- FeSi-type RuSi (#198), interstitial Cu atom (Cu_i): DD-RSH-CAM (remark: this charge state isn't settled) distance between Cu and its nearest neighbor Si in the -1 charge state 2.09 Å
- Si-I, interstitial Cu atom (Cu_i): HSE06 distance between Cu and its nearest neighbor Si in the +1 charge state 2.42 Å
- tetragonal GeSi3 (#115), Cu replacing Ge (Cu_Ge), alloy with ordered site occupancies: DD-RSH-CAM distance between Cu and its nearest neighbor Si in the 0 charge state 2.32 Å, Cu off-site displacement, q = 0 0.01 Å, distance between Cu and its nearest neighbor Si in the -1 charge state 2.28 Å, Cu off-site displacement, q = -1 0.07 Å, distance between Cu and its nearest neighbor Si in the -2 charge state 2.27 Å, Cu off-site displacement, q = -2 0.04 Å
- beta-MoSi2 (P6222), interstitial Cu: HSE06 distance between Cu and its nearest neighbor Si in the +1 charge state 2.07 Å, distance between Cu and its nearest neighbor Si in the 0 charge state 2.08 Å